With transition-state theory on HSE06-D3(BJ)//r2SCAN+rVV10, we obtain for the reaction O-H* + MoCp2H2 → O-MoH2(C5H5)* + CpH (MoCp2H2 = bis(cyclopentadienyl)dihydridomolybdenum) at a full inhibitor layer of (dimethylamino)trimethylsilane (bound by SiMe3(NMe2) + H* → SiC3H9* + C2H7N; 2.7 per nm²), less one molecule per cell, on amorphous Al2O3 film surface with an areal OH density of 7.2/nm² (A = 1.11 nm², P = 10 Pa) (remark: not checked against measurements; one patch of a glass that a learned potential made; the slab has a lower form; with estimated vibrations) a Arrhenius activation energy of the reaction from the adsorbed state (250 °C) of 2.33 eV, a log10 of the rate constant of the reaction from the adsorbed state in s⁻¹ (250 °C) of -10.2, a log10 of the reverse rate constant in s⁻¹ (250 °C) of 6.5 and a log10 of the reaction probability per collision (250 °C) of -18.5. With transition-state theory on r2SCAN+rVV10, we obtain for the reaction OH* + BuSH → SBu* + H2O (BuSH = butanethiol) on Si(100)-(2×1), with one OH and one H on each dimer, and every OH on the same side of the row (1.18 nm² cell, gas at 10 Pa) (remark: this method missed its lab check on sticking probabilities) a Arrhenius activation energy of the reaction from the adsorbed state (250 °C) of 1.08 eV, a log10 of the prefactor of the reaction from the adsorbed state in s⁻¹ (250 °C) of 11.9, a log10 of the rate constant of the reaction from the adsorbed state in s⁻¹ (250 °C) of 1.5, a log10 of the reverse rate constant in s⁻¹ (250 °C) of 2.4 and a log10 of the reaction probability per collision (250 °C) of -11.1. With transition-state theory on optB88-vdW//r2SCAN+rVV10, we obtain for the reaction Mo(CO)6 → Mo(CO)5* + CO on amorphous Si3N4 with 4.3 NH2 and 4.3 NH per 100 Å² of surface (A = 1.16 nm², P = 10 Pa) (remark: r2SCAN+rVV10 missed its lab check on sticking probabilities; its edge-sharing tetrahedra may be unusually reactive; one patch of a glass that a learned potential made; the slab has a lower form) a Arrhenius activation energy of the reaction from the adsorbed state (250 °C) of 1.04 eV, a log10 of the rate constant of the reaction from the adsorbed state in s⁻¹ (250 °C) of 2.6, a log10 of the reverse rate constant in s⁻¹ (250 °C) of 3.0 and a log10 of the reaction probability per collision (250 °C) of -9.2. With transition-state theory on r2SCAN+rVV10, we obtain for the reaction MoO2Cl2 → MoO2Cl2* (between the inhibitors) at a full inhibitor layer of acetylacetone (enol) (bound by Hacac → C5H7O2* + ½ H2; 3.4 per nm²), less one molecule per cell, on clean TiN(100) surface (A = 1.78 nm², P = 10 Pa) (remark: not checked against measurements; from a constrained structure, not a true saddle; the adsorbed precursor is ionized, so this holds only at about one per cell; the top may be a constrained point on the way into the layer; with estimated vibrations) a Arrhenius activation energy of the reaction from the adsorbed state (400 °C) of 0.11 eV, a log10 of the prefactor of the reaction from the adsorbed state in s⁻¹ (400 °C) of 12.2 and a log10 of the rate constant of the reaction from the adsorbed state in s⁻¹ (400 °C) of 11.4.